DFT results

## Si(100)-(2×1) slab with one OH at the same end of every dimer in a row and one H at the opposite end, reacted CF3COOH (inserted into a surface Si-Si bond), coverage 0.85 × 10¹⁴ cm⁻²
r²SCAN on r²SCAN+rVV10 geometries results
remark: other products may be lower
shift of the vacuum level by the adsorbate (relative to the adsorbate-free surface): 0.17 eV

## (101) surface of α-cristobalite SiO₂ with a single-silanol density of 4.9 nm⁻², adsorbed product of the step O-TaCl4* + SiH4 → O-TaHCl3* + SiH3Cl (earlier: TaCl5 binds at O-H and loses Cl as HCl), coverage 0.61 × 10¹⁴ cm⁻²
r²SCAN on r²SCAN+rVV10 geometries results
remark: the product may have lower forms
shift of the vacuum level by the adsorbate (relative to the adsorbate-free surface): 0.20 eV